Q: What does HSE06 on r2SCAN geometries give for a Zn atom (bonded to 4 O; 3.84 Å from the defect) at an O vacancy holding two H (charge +2; as one H on metal and a hydroxyl; the missing O was bonded to 2 In and 1 Ga; nearest metals Ga at 1.7 Å, In at 2.0 Å, In at 2.4 Å, Ga at 3.3 Å and Zn at 3.8 Å) in InGaZnO4 in a low-density amorphous state at 4.75 g/cm³ (remark: such values missed their lab check; a learned potential made the glass)?
A: The C_Q(⁶⁷Zn) is -30.2 MHz.